Calculated properties

Compound, System, Method, Remark, Transition level above valence band (0/-1) [eV], Transition level below conduction band (0/-1) [eV]
diamond-cubic Ge, "O_i-Bi_Ge associate, total magnetic moment 1 μB for q = 0 and 0 μB for q = -1", DFT-HSE06, one charge is never the lowest (negative U); the pair isn't bound at some charges, 0.35, 0.44